r2SCAN run on InGaZnO4 (IGZO) (space group #10), Sn_{In}–V_{O}, cation-ordered, In site with 6 O neighbours (mean 2.19 Å) and O site with 3 In + 1 Zn neighbours (mean 2.12 Å), moment 1 μB in charge state +2 and 0 μB in charge state +1 (remark: one charge is never the lowest (negative U); the pair isn't bound at some charges; such barriers missed their lab check, and real ones can be far lower) finished: classical electron capture barrier at charge +2 from the configuration coordinate diagram = 0.00 eV, non-radiative electron-capture barrier by Marcus theory, starting from charge state +2 = 0.00 eV, ΔE_b for h⁺ capture (Marcus), initial charge state +1 = 0.01 eV
PBEsol run on Al-doped tetragonal (P42/nmc) Hf0.5Zr0.5O2 with Al on 6.25% of cation sites and compensating vacancies on 1.56% of O sites, ε_xx = ε_yy = -1% referred to the polar phase's (111) plane, this phase's own lowest-energy orientation, one SQS realization, Hf15Zr15Al2O63 (remark: the same calculation in r2SCAN+rVV10 missed its lab check; the tetragonal cell is distorted, and is tetragonal only on average) finished: mean static relative permittivity at constant strain = 38.6, out-of-plane static permittivity at fixed strain, fourfold axis about 55° from the film normal = 41.1, smallest principal value of ε_r^S (static) = 20.7, middle eigenvalue of the static dielectric tensor at fixed strain = 46.3, maximum principal value of the clamped static dielectric tensor (constant strain) = 48.8
r2SCAN with semicore states run on amorphous In-Ga-Zn oxide (In:Ga:Zn = 5:1:6), O atom (bonded to 1 In, 1 Ga and 2 Zn at 1.88 to 2.29 Å), defect-free, quenched sample 3 (remark: such values missed their lab check; a learned potential made the glass) finished: C_Q(¹⁷O) = -2.04 MHz
HSE06 ΔSCF on r2SCAN+rVV10 geometries run on hydroxylated m-HfO2(-111) slab with 2.3 singly coordinated and 2.3 bridge-bonded OH groups per nm² of surface, C atom (bonded to 3 H and C) of intact adsorbed BuSH, areal coverage of 0.76 per square nanometer (remark: not checked against measurements) finished: core-level C 1s binding-energy shift (relative to C bonded to 3 H and C in gaseous BuSH) = -1.02 eV
r2SCAN run on amorphous 2:1:3 indium-gallium-zinc oxide, Ga atom (bonded to 4 O; to 5 O without the defect; 2.27 Å from the defect) at an O vacancy (charge +2; the missing O was bonded to 2 In, 1 Ga and 1 Zn; nearest metals In at 2.2 Å, Ga at 2.3 Å, In at 2.3 Å, Zn at 2.9 Å and Zn at 3.4 Å) (remark: such values missed their lab check; a learned potential made the glass; includes a lasting rearrangement of the glass; the sign means little, as η is near 1) finished: ⁷¹Ga quadrupolar coupling constant C_Q = -12.0 MHz, quadrupole asymmetry parameter η = 0.97
PBE0-D3(BJ)//ωB97X-D3(BJ) run on H⁻ formation from gaseous SiH3(NiPr2) by electron-induced ion-pair dissociation, leaving SiH2(NiPr2)⁺ (remark: not checked against measurements) finished: thermochemical reaction threshold ΔE(0 K) = 9.05 eV
HSE06 on r2SCAN+rVV10 geometries run on polar o-phase (Pca21) Hf0.5Zr0.5O2 (101) film with 8 layers of metal ions and vacuum on both sides, polarization along c, alternating Hf and Zr planes, 2 F⁻ adsorbed on the positive surface and as many O replaced by F on the negative surface per 37 Å² cell (remark: not checked against measurements) finished: parent bulk phase energy with the monoclinic (P21/c) bulk set to zero = 66.5 meV per cation
r2SCAN ΔSCF on r2SCAN+rVV10 geometries run on Mo(110), with half a layer of O in threefold hollows (2×1), Al atom (in CH3AlCl; bonded to C and Cl, and to 2 O of the surface) of reacted AlMe2Cl (split into CH3AlCl (on Mo and O) and CH3 (on Mo)), coverage 0.89 per nm² (remark: not checked against measurements; other products may be lower) finished: Al 2p3/2 core-electron binding energy shift (ΔCEBE) relative to Al attached to 2 C and Cl in an isolated (CH3)2AlCl molecule, once the adsorbate-free surface's work function is added = -1.06 eV, initial-state part of the Al 2p3/2 shift (relative to Al bonded to 2 C and Cl in gaseous AlMe2Cl, after adding the adsorbate-free surface's work function) = 1.10 eV, final-state (screening) part of the Al 2p3/2 shift (relative to Al bonded to 2 C and Cl in gaseous AlMe2Cl, after adding the adsorbate-free surface's work function) = -2.16 eV
B2GP-PLYP-D3(BJ)//ωB97X-D3(BJ) run on gas-phase dissociative electron attachment e⁻ + Fe(CO)3(CNMe) → Fe(CO)2(CNMe)⁻ + CO, CNMe: methyl isocyanide (remark: not checked against measurements; the double hybrid and the other functionals disagree; a ground state's spin is unsure; spin-contaminated; an electronic state is unsure) finished: thermochemical reaction threshold ΔE(0 K) = 1.16 eV
r2SCAN on r2SCAN+rVV10 geometries run on a-Al2O3 functionalized with OH at 7.2 groups/nm², surface O atom (bonded to Mo of the adsorbate; 2.0 Å above the adsorbate-free surface's top heavy atom) beside reacted MoF6 (split into F5MoO (with O from the slab, with no bond to the surface) and F (on Al)), areal coverage of 0.90 per square nanometer (remark: one small patch, and a learned potential made the glass; the surface is metastable, as it has a lower form; includes a rearrangement of the slab; other products may be lower; less sure, as electrons probably drifted into a level that the hole pulls down) finished: Bader charge of O with the core hole (hole charge included) = -0.43 e
r2SCAN+rVV10 run on adsorbed MoOCl4 on a bare monoclinic WO3 (001) surface, associative (non-dissociative) adsorption at 0.92 nm⁻² finished: surface preparation energy (distortion to the adsorption geometry) = 0.24 eV, energy cost of distorting the adsorbate from its free geometry to its adsorbed geometry = 0.36 eV, adsorbate-surface interaction energy relative to the deformed fragments = -1.81 eV, adsorption energy contribution from nonlocal vdW correlation = -0.51 eV, adsorption-induced change in zero-point energy = 0.02 eV, highest harmonic wavenumber of the adsorbate = 1047 cm⁻¹
r2SCAN+rVV10 run on initially bare MgO(100), after adsorbing 0.7 HBr per nm², 1.41 nm² cell finished: ⟨q_Bader⟩, added H, CN_O = 1 = 0.56 e, d_H-O (avg.), added H bound to 1 O = 1.006 Å